First-principles data

| Compound | System | Theory | Remark | −E_ads, relative to the free atom (positive for stable adsorption) [eV] |
|---|---|---|---|---|
| isolated Ir_ad on F:Si(100)-(2×1) (one Si–F bond per dimer atom) | including reactions with the surface | HSE06+D3(BJ)//r2SCAN+rVV10 | the same calculation in r2SCAN+rVV10 missed its lab check; an atom lies within the surface; it reacts with the surface, and a lower structure may well be missing | 5.65 |
| Fe/TiN(111) (Ti-terminated, clean), single adatom | without surface reaction | DFT (PBEsol) | the same calculation in r2SCAN+rVV10 missed its lab check; the slab's magnetism may be an artefact | 4.68 |